Simulation summary

Task: estimate the r2SCAN meta-GGA result for Mn_Ta in B-Ta2O5 in C2/c (substitution level 1/8).
Answer: M_tot per cell 2 μB and maximum site-projected spin moment 1.869 μB